Formula  System  Theory  Remark  Initial-state O 1s binding energy relative to the average for oxygen in the defect-free film [eV]  Initial-state O 1s core-level shift (CLS) from the same atom's binding energy in the pristine structure [eV]
InGaZnO4 quenched into the amorphous state at 270 K ps⁻¹  O atom (bonded to 2 Ga and 1 Zn; 2.31 Å from the defect) at interstitial H (charge +1; as a hydroxyl; nearest metals In at 2.5 Å, Zn at 2.5 Å, Zn at 2.7 Å, Zn at 2.7 Å and In at 2.7 Å)  r²SCAN  not checked against measurements; a learned potential made the glass; without the cell's charged background, about 0.2 eV higher per unit of positive charge; with the core hole its sign may differ  -0.08  0.16
amorphous Ga-Zn oxide (Ga:Zn = 1:2)  O atom (bonded to 1 Ga and 3 Zn; 3.56 Å from the defect) at interstitial H (charge +1; as a hydroxyl; nearest metals Zn at 2.5 Å, Zn at 2.7 Å, Zn at 2.8 Å, Ga at 2.8 Å and Ga at 3.1 Å)  r²SCAN  not checked against measurements; a learned potential made the glass; includes a lasting rearrangement of the glass; without the cell's charged background, about 0.2 eV higher per unit of positive charge; with the core hole its sign may differ  0.43  0.02
amorphous ternary oxide containing indium and gallium in a mole ratio of 2 to 1  O atom (bonded to 2 In and 1 Ga; 3.06 Å from the defect) at an O vacancy (charge +2; the missing O was bonded to 2 In and 2 Ga; nearest metals Ga at 2.2 Å, In at 2.6 Å, In at 2.7 Å, Ga at 2.7 Å and Ga at 3.4 Å)  r²SCAN  not checked against measurements; a learned potential made the glass; without the cell's charged background, about 0.2 eV higher per unit of positive charge; with the core hole its sign may differ  -0.15  0.24
a-InGaZnO (In:Ga:Zn = 1:1:2)  O atom (bonded to 1 Ga and 2 Zn; 3.81 Å from the defect) at interstitial H (charge +1; as a hydroxyl; nearest metals Ga at 2.4 Å, Zn at 2.6 Å, Zn at 2.8 Å, Ga at 2.8 Å and In at 3.0 Å)  r²SCAN  not checked against measurements; a learned potential made the glass; without the cell's charged background, about 0.2 eV higher per unit of positive charge; with the core hole its sign may differ  -0.07  0.01
a-InGaZnO (In:Ga:Zn = 5:1:3)  O atom (of a hydroxyl; neighbours Zn at 2.01 Å (which has 4 O), In at 2.17 Å (5 O), In at 2.30 Å (6 O); H at 1.002 Å; 1.0 Å from the defect) at interstitial H (charge +1; as a hydroxyl; nearest metals Zn at 2.2 Å, Ga at 2.5 Å, In at 2.7 Å, In at 2.7 Å and In at 2.7 Å)  r²SCAN  not checked against measurements; a learned potential made the glass; the structure isn't a minimum in HSE06; without the cell's charged background, about 0.2 eV higher per unit of positive charge; with the core hole its sign may differ  0.83  1.59
amorphous ternary oxide containing indium and zinc in a mole ratio of 2 to 1  O atom (bonded to 4 In; 2.67 Å from the defect) at an O vacancy (charge 0; the missing O was bonded to 3 In; nearest metals In at 1.7 Å, In at 1.8 Å, In at 2.8 Å, In at 3.3 Å and In at 3.7 Å)  r²SCAN  not checked against measurements; a learned potential made the glass; with the core hole its sign may differ  0.57  -0.12
amorphous ternary oxide containing gallium and zinc in a mole ratio of 2 to 1  O atom (bonded to 2 Ga and 1 Zn; 2.44 Å from the defect) at interstitial H (charge -1; as a hydroxyl; nearest metals Ga at 2.5 Å, Ga at 2.5 Å, Zn at 2.6 Å, Zn at 2.7 Å and Ga at 3.1 Å)  r²SCAN  not checked against measurements; a learned potential made the glass; metals trap two of the electrons, and in HSE06 such forms are almost never as stable as charge +1; includes a lasting rearrangement of the glass; without the cell's charged background, about 0.2 eV higher per unit of positive charge; with the core hole its sign may differ  -0.53  -0.54
a-InGaZnO (In:Ga:Zn = 2:1:1)  O atom (bonded to 2 In and 1 Ga; 3.56 Å from the defect) at an O vacancy holding two H (charge 0; as two H on metals; the missing O was bonded to 4 In; nearest metals In at 1.9 Å, In at 2.4 Å, In at 2.6 Å, In at 3.5 Å and In at 3.6 Å)  r²SCAN  not checked against measurements; a learned potential made the glass; includes a lasting rearrangement of the glass; with the core hole its sign may differ  -0.16  0.04